DFT results

Crystal; Symmetry; System; Functional; ΔHf [eV per atom]
W2MoS5Se; Cm, No. 8; freestanding sheet, 1 layer; PET-MAD-S 1.6+D3(BJ) (machine-learned potential); -0.88
Al2InGaTe2Se2; C2; -; MACE-MPA-0 (machine-learned potential); -0.37
IrAgTe4; P21/c, No. 14; -; PET-MAD-S 1.6 (machine-learned potential); -0.18
ordered Hf0.5Zr0.5Se2; R-3m, No. 166; -; PBEsol; -1.06